Simulation summary

r2SCAN on r2SCAN+rVV10 geometries gives an unsupported 6-cation-layer HfO₂ (001) slab cleaved from the monoclinic P21/c phase (2 × 1 lateral supercell, no passivation, Lu_Hf ×2 and V_O ×1 per 53 Å² cell, dopants in the mid-slab layers) (remark: not checked against measurements) a Lu incorporation energy from bixbyite Lu₂O₃ with monoclinic HfO₂ formed of 0.804 eV per Lu and a magnitude of the dopant-induced change in the vacuum potential step across the slab of 0.19 eV.